Computed values

SOGGA gives Sn₂PbGe₂STe₄ in P1 a photon energy at which the absorption coefficient reaches 10 μm⁻¹ of 0.978 eV, a reflectance at 589 nm of 63.24 %, a n(589 nm) of 4.174, an extinction coefficient at 589 nm of 4.319, a n(193 nm) of 1.135 and an extinction coefficient at 193 nm of 1.839.
LAK predicts that Sn3SiS4Te4 in P1 has a photon energy at which the absorption coefficient reaches 10 μm⁻¹ of 2.226 eV, a reflectance at 589 nm of 27.70 %, a n(589 nm) of 3.167, an extinction coefficient at 589 nm of 0.397, a n(193 nm) of 1.933 and an extinction coefficient at 193 nm of 1.873.